Relaxed structures from a DFT study of these cases:
- H in place of one Ti atom 1.0 Å below the Si-terminated C49-TiSi2(021) surface; axes a < c < b, H sits at the side of the vacancy
- H in place of one Ti atom 1.3 Å below the Si-terminated C49-TiSi2(021) surface; axes a < c < b, H sits at the side of the vacancy
- H in place of one Ti atom 4.2 Å below the Si-terminated C49-TiSi2(021) surface; axes a < c < b, H sits at the side of the vacancy
- H in place of one Ti atom 4.5 Å below the Si-terminated C49-TiSi2(021) surface; axes a < c < b, H sits at the side of the vacancy

They can include metastable forms, forms that only their symmetry keeps from distorting, and reference structures, such as a clean host or a free molecule. Many lattices were held, and may come from another functional. Learned potentials proposed many of the starting structures, and made any amorphous part.

A slab (1 H, 48 Si and 23 Ti atoms), relaxed in rev-vdW-DF2 with the first 24 atoms held:
72
Lattice="9.3262 0 0 -3.2944 8.7249 0 0 0 25.3" pbc="T T F"
Si 5.663 0.383 5.5
Si 7.674 3.291 5.5
Si 0.358 6.2 5.5
Si 3.088 2.163 5.871
Si 5.099 5.072 5.871
Si -2.217 7.98 5.871
Ti 8.273 0.728 6.526
Ti 0.958 3.636 6.526
Ti 2.968 6.545 6.526
Ti 5.544 2.615 6.798
Ti -1.771 5.523 6.798
Ti 0.239 8.431 6.798
Si 1.403 1.179 7.454
Si 3.414 4.087 7.454
Si 5.425 6.996 7.454
Si 6.144 0.051 7.824
Si 8.154 2.959 7.824
Si 0.839 5.868 7.824
Si 4.296 1.328 8.66
Si 6.307 4.237 8.66
Si -1.009 7.145 8.66
Si 9.037 0.2 9.031
Si 1.721 3.109 9.031
Si 3.732 6.017 9.031
Ti 6.913 1.67 9.694
Ti -0.404 4.577 9.699
Ti 1.606 7.485 9.693
Ti 2.177 0.648 10.011
Ti 4.184 3.551 10.011
Ti 6.193 6.465 10.004
Si 0.047 2.117 10.635
Si 2.057 5.025 10.636
Si 4.063 7.937 10.629
Si 4.786 0.989 10.995
Si 6.793 3.902 10.991
Si -0.523 6.808 10.991
Si 2.949 2.259 11.873
Si 4.965 5.166 11.865
Si -2.352 8.071 11.865
Si 7.67 1.152 12.211
Si 0.355 4.053 12.235
Si 2.359 6.96 12.211
Ti -1.777 5.527 12.846
Ti 5.562 2.6 12.856
Ti 0.258 8.419 12.854
Ti 0.795 1.576 13.146
Ti 2.828 4.516 13.145
Ti 4.83 7.407 13.118
Si 7.998 3.072 13.822
Si 0.679 5.975 13.821
Si 6.041 0.123 13.873
Si 3.512 1.868 14.199
Si 5.456 4.834 14.197
Si -1.87 7.733 14.197
Si 8.79 0.252 15.033
Si 1.649 3.156 14.98
Si 3.605 6.223 15.035
Si 6.308 2.065 15.482
Si -1.048 5.026 15.489
Si 1.024 7.913 15.476
Ti 2.167 0.652 15.943
Ti 4.171 3.562 15.934
Ti 6.097 6.53 16.034
Ti -0.486 2.533 16.282
Ti 1.485 5.377 16.283
Si 4.664 1.076 17.05
Si 6.68 3.936 17.002
Si -0.588 6.904 17.006
Si 9.191 0.195 17.343
Si 1.932 2.97 17.293
Si 3.798 5.899 17.34
H 5.118 7.341 17.509

A slab (1 H, 48 Si and 23 Ti atoms), relaxed in rev-vdW-DF2 with the first 24 atoms held:
72
Lattice="9.3262 0 0 -3.2944 8.7249 0 0 0 25.3" pbc="T T F"
Si 5.663 0.383 5.5
Si 7.674 3.291 5.5
Si 0.358 6.2 5.5
Si 3.088 2.163 5.871
Si 5.099 5.072 5.871
Si -2.217 7.98 5.871
Ti 8.273 0.728 6.526
Ti 0.958 3.636 6.526
Ti 2.968 6.545 6.526
Ti 5.544 2.615 6.798
Ti -1.771 5.523 6.798
Ti 0.239 8.431 6.798
Si 1.403 1.179 7.454
Si 3.414 4.087 7.454
Si 5.425 6.996 7.454
Si 6.144 0.051 7.824
Si 8.154 2.959 7.824
Si 0.839 5.868 7.824
Si 4.296 1.328 8.66
Si 6.307 4.237 8.66
Si -1.009 7.145 8.66
Si 9.037 0.2 9.031
Si 1.721 3.109 9.031
Si 3.732 6.017 9.031
Ti 6.912 1.67 9.692
Ti -0.403 4.577 9.701
Ti 1.606 7.485 9.692
Ti 2.178 0.646 10.011
Ti 4.186 3.551 10.011
Ti 6.195 6.463 10.007
Si 0.045 2.117 10.638
Si 2.056 5.026 10.638
Si 4.062 7.937 10.626
Si 4.787 0.989 10.994
Si 6.791 3.899 10.989
Si -0.522 6.811 10.989
Si 2.945 2.262 11.863
Si 4.966 5.157 11.865
Si -2.344 8.074 11.865
Si 7.668 1.148 12.212
Si 0.358 4.051 12.235
Si 2.361 6.963 12.212
Ti -1.764 5.518 12.841
Ti 5.556 2.596 12.865
Ti 0.26 8.427 12.865
Ti 0.801 1.581 13.147
Ti 2.825 4.508 13.147
Ti 4.84 7.399 13.091
Si 8.002 3.058 13.831
Si 0.693 5.976 13.831
Si 6.049 0.117 13.887
Si 3.481 1.892 14.19
Si 5.487 4.82 14.202
Si -1.845 7.706 14.202
Si 8.834 0.213 15.019
Si 1.618 3.18 14.99
Si 3.648 6.202 15.019
Si 6.285 2.069 15.485
Si -1.005 4.993 15.49
Si 1.011 7.932 15.486
Ti 2.142 0.655 15.944
Ti 4.165 3.582 15.943
Ti 6.146 6.497 15.986
Ti -0.509 2.487 16.283
Ti 1.515 5.415 16.283
Si 4.527 1.169 17.032
Si 6.693 3.941 16.997
Si -0.596 6.888 16.997
Si 1.932 2.963 17.303
Si 3.802 6.587 17.35
H 3.541 8.297 17.345
Si 5.231 8.656 17.35

A slab (1 H, 48 Si and 23 Ti atoms), relaxed in rev-vdW-DF2 with the first 24 atoms held:
72
Lattice="9.3262 0 0 -3.2944 8.7249 0 0 0 25.3" pbc="T T F"
Si 5.663 0.383 5.5
Si 7.674 3.291 5.5
Si 0.358 6.2 5.5
Si 3.088 2.163 5.871
Si 5.099 5.072 5.871
Si -2.217 7.98 5.871
Ti 8.273 0.728 6.526
Ti 0.958 3.636 6.526
Ti 2.968 6.545 6.526
Ti 5.544 2.615 6.798
Ti -1.771 5.523 6.798
Ti 0.239 8.431 6.798
Si 1.403 1.179 7.454
Si 3.414 4.087 7.454
Si 5.425 6.996 7.454
Si 6.144 0.051 7.824
Si 8.154 2.959 7.824
Si 0.839 5.868 7.824
Si 4.296 1.328 8.66
Si 6.307 4.237 8.66
Si -1.009 7.145 8.66
Si 9.037 0.2 9.031
Si 1.721 3.109 9.031
Si 3.732 6.017 9.031
Ti 6.911 1.672 9.694
Ti -0.405 4.578 9.705
Ti 1.604 7.485 9.694
Ti 2.177 0.647 10.01
Ti 4.185 3.551 10.01
Ti 6.194 6.464 10.008
Si 0.045 2.118 10.632
Si 2.055 5.026 10.632
Si 4.059 7.939 10.618
Si 4.787 0.989 11
Si 6.79 3.899 10.996
Si -0.522 6.812 10.996
Si 2.938 2.267 11.849
Si 4.96 5.16 11.862
Si -2.349 8.078 11.862
Si 7.666 1.154 12.206
Si 0.353 4.054 12.232
Si 2.355 6.962 12.206
Ti 5.553 2.594 12.877
Ti -1.776 5.526 12.856
Ti 0.261 8.43 12.877
Ti 4.831 7.406 13.087
Ti 0.796 1.584 13.152
Ti 2.82 4.512 13.152
Si 8.008 3.074 13.822
Si 0.68 5.964 13.822
Si 6.041 0.122 13.853
Si 3.422 1.932 14.163
Si 5.452 4.843 14.195
Si -1.879 7.73 14.196
Si 8.773 0.24 15.003
Si 1.593 3.197 15.002
Si 3.601 6.249 15.003
Si 6.3 2.098 15.451
Si -1.048 5.023 15.521
Si 0.99 7.907 15.452
Ti 2.105 0.661 15.949
Ti 4.146 3.614 15.949
Ti 6.1 6.529 16.001
Ti -0.52 2.494 16.308
Ti 1.504 5.422 16.309
Si 4.531 1.166 16.88
Si 6.654 3.938 17.012
Si -0.607 6.925 17.012
Si 8.9 0.055 17.307
Si 1.895 2.988 17.312
Si 3.819 6.196 17.306
H 5.155 0.735 18.179

A slab (1 H, 48 Si and 23 Ti atoms), relaxed in rev-vdW-DF2 with the first 24 atoms held:
72
Lattice="9.3262 0 0 -3.2944 8.7249 0 0 0 25.3" pbc="T T F"
Si 5.663 0.383 5.5
Si 7.674 3.291 5.5
Si 0.358 6.2 5.5
Si 3.088 2.163 5.871
Si 5.099 5.072 5.871
Si -2.217 7.98 5.871
Ti 8.273 0.728 6.526
Ti 0.958 3.636 6.526
Ti 2.968 6.545 6.526
Ti 5.544 2.615 6.798
Ti -1.771 5.523 6.798
Ti 0.239 8.431 6.798
Si 1.403 1.179 7.454
Si 3.414 4.087 7.454
Si 5.425 6.996 7.454
Si 6.144 0.051 7.824
Si 8.154 2.959 7.824
Si 0.839 5.868 7.824
Si 4.296 1.328 8.66
Si 6.307 4.237 8.66
Si -1.009 7.145 8.66
Si 9.037 0.2 9.031
Si 1.721 3.109 9.031
Si 3.732 6.017 9.031
Ti 6.911 1.665 9.696
Ti -0.406 4.579 9.697
Ti 1.61 7.488 9.695
Ti 2.172 0.643 10.004
Ti 4.188 3.557 10.003
Ti 6.196 6.462 10.021
Si 0.049 2.111 10.626
Si 2.064 5.024 10.627
Si 4.076 7.927 10.637
Si 4.781 0.992 10.993
Si 6.785 3.898 10.983
Si -0.525 6.819 10.983
Si 2.948 2.262 11.854
Si 4.993 5.136 11.934
Si -2.315 8.056 11.937
Si 7.675 1.149 12.217
Si 0.349 4.058 12.208
Si 2.361 6.955 12.217
Ti 5.537 2.62 12.846
Ti -1.773 5.524 12.825
Ti 0.229 8.437 12.847
Ti 0.805 1.608 13.13
Ti 2.804 4.498 13.131
Ti 4.839 7.397 13.158
Si 6.007 0.141 13.793
Si 7.998 3.072 13.785
Si 0.679 5.975 13.788
Si 3.464 1.903 14.183
Si 5.623 4.85 14.354
Si -1.824 7.564 14.362
Si 8.994 0.245 15.01
Si 1.613 3.183 14.996
Si 3.682 6.043 15.029
Si 6.289 2.061 15.417
Si -1.125 5.076 15.441
Si 1.012 7.929 15.429
Ti 2.15 0.7 16.013
Ti 4.13 3.559 16.001
Ti -0.575 2.563 16.229
Ti 1.402 5.442 16.23
Ti 3.547 8.3 16.285
Si 4.726 1.036 17.017
Si 6.593 3.896 16.967
Si -0.61 6.993 16.965
Si 1.801 3.07 17.332
Si -0.094 0.273 17.364
Si 3.732 5.801 17.364
H 4.977 7.567 17.399

A slab (1 H, 48 Si and 23 Ti atoms), relaxed in rev-vdW-DF2 with the first 24 atoms held:
72
Lattice="9.3262 0 0 -3.2944 8.7249 0 0 0 25.3" pbc="T T F"
Si 5.663 0.383 5.5
Si 7.674 3.291 5.5
Si 0.358 6.2 5.5
Si 3.088 2.163 5.871
Si 5.099 5.072 5.871
Si -2.217 7.98 5.871
Ti 8.273 0.728 6.526
Ti 0.958 3.636 6.526
Ti 2.968 6.545 6.526
Ti 5.544 2.615 6.798
Ti -1.771 5.523 6.798
Ti 0.239 8.431 6.798
Si 1.403 1.179 7.454
Si 3.414 4.087 7.454
Si 5.425 6.996 7.454
Si 6.144 0.051 7.824
Si 8.154 2.959 7.824
Si 0.839 5.868 7.824
Si 4.296 1.328 8.66
Si 6.307 4.237 8.66
Si -1.009 7.145 8.66
Si 9.037 0.2 9.031
Si 1.721 3.109 9.031
Si 3.732 6.017 9.031
Ti 6.912 1.667 9.694
Ti -0.404 4.578 9.701
Ti 1.607 7.489 9.694
Ti 2.175 0.647 10.001
Ti 4.186 3.558 10.007
Ti 6.193 6.458 10.016
Si 0.05 2.112 10.626
Si 2.065 5.024 10.628
Si 4.07 7.928 10.627
Si 4.784 0.995 10.997
Si 6.786 3.902 10.987
Si -0.519 6.815 10.988
Si 2.947 2.26 11.858
Si 4.999 5.138 11.939
Si -2.332 8.067 11.885
Si 7.667 1.149 12.213
Si 0.355 4.055 12.216
Si 2.356 6.957 12.218
Ti -1.765 5.521 12.842
Ti 5.537 2.63 12.855
Ti 0.227 8.442 12.851
Ti 0.802 1.593 13.134
Ti 2.804 4.501 13.129
Ti 4.828 7.411 13.124
Si 5.997 0.151 13.79
Si 8.005 3.044 13.789
Si 0.684 5.973 13.797
Si 3.461 1.914 14.198
Si -1.897 7.654 14.245
Si 5.638 4.874 14.372
Si 8.931 0.241 15.011
Si 1.598 3.2 14.99
Si 3.696 6.074 15.003
Si 6.268 2.072 15.429
Si -1.122 5.026 15.441
Si 0.996 7.94 15.435
Ti 2.107 0.704 16.002
Ti 4.124 3.6 16
Ti 1.451 5.457 16.244
Ti -0.568 2.549 16.264
Ti 3.488 8.326 16.289
Si -0.781 6.964 16.83
Si 4.672 1.076 17.017
Si 6.581 3.871 17.006
Si 9.135 0.094 17.317
Si 1.789 3.077 17.317
Si 3.865 5.951 17.322
H 0.312 6.322 17.789

A slab (1 H, 48 Si and 23 Ti atoms), relaxed in rev-vdW-DF2 with the first 24 atoms held:
72
Lattice="9.3262 0 0 -3.2944 8.7249 0 0 0 25.3" pbc="T T F"
Si 5.663 0.383 5.5
Si 7.674 3.291 5.5
Si 0.358 6.2 5.5
Si 3.088 2.163 5.871
Si 5.099 5.072 5.871
Si -2.217 7.98 5.871
Ti 8.273 0.728 6.526
Ti 0.958 3.636 6.526
Ti 2.968 6.545 6.526
Ti 5.544 2.615 6.798
Ti -1.771 5.523 6.798
Ti 0.239 8.431 6.798
Si 1.403 1.179 7.454
Si 3.414 4.087 7.454
Si 5.425 6.996 7.454
Si 6.144 0.051 7.824
Si 8.154 2.959 7.824
Si 0.839 5.868 7.824
Si 4.296 1.328 8.66
Si 6.307 4.237 8.66
Si -1.009 7.145 8.66
Si 9.037 0.2 9.031
Si 1.721 3.109 9.031
Si 3.732 6.017 9.031
Ti 6.924 1.659 9.709
Ti -0.42 4.589 9.698
Ti 1.623 7.479 9.711
Ti 2.174 0.639 10.016
Ti 4.19 3.558 10.018
Ti 6.192 6.462 9.991
Si 0.048 2.128 10.628
Si 2.049 5.018 10.627
Si 4.113 7.905 10.693
Si 4.779 0.996 10.98
Si 6.737 3.929 10.986
Si -0.565 6.851 10.987
Si 2.965 2.247 11.875
Si 4.936 5.328 11.915
Si -2.513 8.04 11.896
Si 7.703 1.11 12.239
Si 0.347 4.06 12.215
Si 2.39 6.939 12.221
Ti 5.556 2.613 12.843
Ti -1.762 5.518 12.828
Ti 0.26 8.417 12.85
Ti 0.82 1.584 13.125
Ti 2.823 4.481 13.132
Si 5.956 0.213 13.756
Si 8.004 3.067 13.803
Si 0.696 5.974 13.818
Si 3.501 1.868 14.217
Si 5.526 4.799 14.2
Si -1.851 7.69 14.181
H 3.578 7.623 14.487
Si 8.908 0.217 14.919
Si 1.644 3.15 15.005
Si 3.684 5.996 15.017
Si 6.304 2.084 15.481
Si -1.021 4.994 15.453
Si 0.949 7.9 15.496
Ti 2.112 0.66 15.997
Ti 4.153 3.544 16.034
Ti 6.16 6.481 16.048
Ti 3.488 8.291 16.202
Ti -0.516 2.496 16.267
Ti 1.486 5.4 16.285
Si 4.714 1.04 17.028
Si 6.707 3.948 17.012
Si -0.635 6.847 17.021
Si 9.153 0.139 17.268
Si 1.844 2.994 17.326
Si 3.827 5.904 17.342

A slab (1 H, 48 Si and 23 Ti atoms), relaxed in rev-vdW-DF2 with the first 24 atoms held:
72
Lattice="9.3262 0 0 -3.2944 8.7249 0 0 0 25.3" pbc="T T F"
Si 5.663 0.383 5.5
Si 7.674 3.291 5.5
Si 0.358 6.2 5.5
Si 3.088 2.163 5.871
Si 5.099 5.072 5.871
Si -2.217 7.98 5.871
Ti 8.273 0.728 6.526
Ti 0.958 3.636 6.526
Ti 2.968 6.545 6.526
Ti 5.544 2.615 6.798
Ti -1.771 5.523 6.798
Ti 0.239 8.431 6.798
Si 1.403 1.179 7.454
Si 3.414 4.087 7.454
Si 5.425 6.996 7.454
Si 6.144 0.051 7.824
Si 8.154 2.959 7.824
Si 0.839 5.868 7.824
Si 4.296 1.328 8.66
Si 6.307 4.237 8.66
Si -1.009 7.145 8.66
Si 9.037 0.2 9.031
Si 1.721 3.109 9.031
Si 3.732 6.017 9.031
Ti 6.914 1.663 9.699
Ti -0.421 4.579 9.696
Ti 1.635 7.481 9.704
Ti 2.169 0.638 10.025
Ti 4.186 3.557 10.019
Ti 6.199 6.472 9.992
Si 0.04 2.135 10.614
Si 2.049 5.015 10.631
Si 4.096 7.902 10.669
Si 4.765 0.997 10.985
Si 6.716 3.942 10.987
Si -0.484 6.805 10.987
Si 2.958 2.247 11.89
Si 4.92 5.344 11.881
Si -2.35 7.98 11.905
Si 7.58 1.209 12.178
Si 0.339 4.062 12.221
Si 2.409 6.953 12.248
H 8.878 0.225 12.7
Ti -1.769 5.518 12.83
Ti 5.531 2.616 12.863
Ti 0.26 8.424 12.865
Ti 0.773 1.557 13.121
Ti 2.818 4.505 13.128
Si 6.069 0.098 13.829
Si 7.974 3.075 13.817
Si 0.678 5.978 13.813
Si 3.515 1.861 14.24
Si 5.45 4.868 14.169
Si -1.806 7.667 14.246
Si 3.635 6.234 14.871
Si 8.905 0.191 14.988
Si 1.636 3.158 14.992
Si 6.27 2.117 15.498
Si -1.032 5.011 15.463
Si 0.976 7.928 15.506
Ti 2.115 0.687 16.018
Ti 4.127 3.615 15.988
Ti 6.124 6.497 16.036
Ti -0.528 2.514 16.265
Ti 1.484 5.42 16.263
Ti 3.477 8.358 16.316
Si 4.673 1.071 17.049
Si 6.688 3.981 17.014
Si -0.626 6.878 17.024
Si 3.806 5.93 17.228
Si 9.169 0.164 17.317
Si 1.839 3.032 17.319

A slab (1 H, 48 Si and 23 Ti atoms), relaxed in rev-vdW-DF2 with the first 24 atoms held:
72
Lattice="9.3262 0 0 -3.2944 8.7249 0 0 0 25.3" pbc="T T F"
Si 5.663 0.383 5.5
Si 7.674 3.291 5.5
Si 0.358 6.2 5.5
Si 3.088 2.163 5.871
Si 5.099 5.072 5.871
Si -2.217 7.98 5.871
Ti 8.273 0.728 6.526
Ti 0.958 3.636 6.526
Ti 2.968 6.545 6.526
Ti 5.544 2.615 6.798
Ti -1.771 5.523 6.798
Ti 0.239 8.431 6.798
Si 1.403 1.179 7.454
Si 3.414 4.087 7.454
Si 5.425 6.996 7.454
Si 6.144 0.051 7.824
Si 8.154 2.959 7.824
Si 0.839 5.868 7.824
Si 4.296 1.328 8.66
Si 6.307 4.237 8.66
Si -1.009 7.145 8.66
Si 9.037 0.2 9.031
Si 1.721 3.109 9.031
Si 3.732 6.017 9.031
Ti 6.887 1.679 9.687
Ti -0.421 4.593 9.687
Ti 1.611 7.484 9.672
Ti 2.167 0.641 9.983
Ti 4.178 3.563 9.995
Ti 6.194 6.469 10.005
Si 0.035 2.127 10.624
Si 2.05 5.032 10.618
Si 4.068 7.937 10.614
Si 4.716 0.923 11.006
Si 6.768 3.908 10.985
Si -0.449 6.878 11.04
Si 2.926 2.238 11.835
Si 4.931 5.179 11.844
Si -2.28 8.074 11.91
Si 7.657 1.145 12.212
Si 0.337 4.078 12.215
Si 2.251 7.04 12.209
Ti -1.775 5.544 12.844
Ti 5.496 2.578 12.857
Ti 0.789 1.61 13.134
Ti 2.802 4.516 13.105
Ti 4.828 7.398 13.098
H 4.711 0.985 13.502
Si 6.086 0.085 13.842
Si 7.992 3.068 13.807
Si 0.651 6.053 13.791
Si 3.321 1.914 14.164
Si 5.48 4.811 14.185
Si -1.612 7.744 14.198
Si 9 0.218 14.972
Si 1.547 3.257 14.974
Si 3.621 6.089 14.969
Si 6.282 2.135 15.495
Si -1.06 5.019 15.477
Si 0.909 7.932 15.557
Ti 2.095 0.719 16.031
Ti 4.101 3.607 15.967
Ti 6.136 6.515 15.979
Ti -0.548 2.511 16.268
Ti 1.449 5.474 16.273
Ti 3.455 8.348 16.264
Si 4.648 1.108 17.004
Si 6.679 3.993 17.032
Si -0.681 6.844 17.08
Si 9.119 0.12 17.295
Si 1.819 3.072 17.291
Si 3.833 5.95 17.285

A slab (1 H, 48 Si and 23 Ti atoms), relaxed in rev-vdW-DF2 with the first 24 atoms held:
72
Lattice="9.3262 0 0 -3.2944 8.7249 0 0 0 25.3" pbc="T T F"
Si 5.663 0.383 5.5
Si 7.674 3.291 5.5
Si 0.358 6.2 5.5
Si 3.088 2.163 5.871
Si 5.099 5.072 5.871
Si -2.217 7.98 5.871
Ti 8.273 0.728 6.526
Ti 0.958 3.636 6.526
Ti 2.968 6.545 6.526
Ti 5.544 2.615 6.798
Ti -1.771 5.523 6.798
Ti 0.239 8.431 6.798
Si 1.403 1.179 7.454
Si 3.414 4.087 7.454
Si 5.425 6.996 7.454
Si 6.144 0.051 7.824
Si 8.154 2.959 7.824
Si 0.839 5.868 7.824
Si 4.296 1.328 8.66
Si 6.307 4.237 8.66
Si -1.009 7.145 8.66
Si 9.037 0.2 9.031
Si 1.721 3.109 9.031
Si 3.732 6.017 9.031
Ti 6.887 1.679 9.681
Ti -0.422 4.597 9.681
Ti 1.608 7.485 9.667
Ti 2.177 0.644 10.003
Ti 4.175 3.557 9.996
Ti 6.189 6.471 9.996
Si 0.034 2.125 10.624
Si 2.047 5.03 10.612
Si 4.059 7.941 10.612
Si 4.738 0.9 11.043
Si 6.77 3.916 10.968
Si -0.453 6.883 11.043
Si 4.928 5.19 11.836
Si 2.979 2.225 11.892
Si -2.312 8.061 11.893
Si 7.647 1.149 12.208
Si 0.342 4.073 12.208
Si 2.238 7.049 12.201
Ti 5.537 2.629 12.813
Ti -1.787 5.525 12.814
Ti 0.784 1.607 13.119
Ti 2.799 4.529 13.1
Ti 4.794 7.415 13.1
Si 5.918 0.178 13.774
Si 7.993 3.071 13.794
Si 0.64 6.033 13.774
H 2.28 0.578 14.032
Si 3.609 1.841 14.219
Si 5.458 4.823 14.183
Si -1.727 7.606 14.22
Si 8.931 0.231 14.956
Si 1.653 3.197 14.956
Si 3.606 6.103 14.963
Si 6.271 2.129 15.465
Si -1.061 5.014 15.466
Si 0.94 7.945 15.522
Ti 2.108 0.692 15.917
Ti 4.111 3.621 16.007
Ti 6.106 6.507 16.007
Ti -0.528 2.514 16.241
Ti 1.442 5.46 16.239
Ti 3.443 8.355 16.238
Si 4.667 1.117 17.039
Si 6.688 3.972 17.022
Si -0.681 6.871 17.04
Si 9.125 0.132 17.278
Si 1.815 3.05 17.278
Si 3.802 5.968 17.285
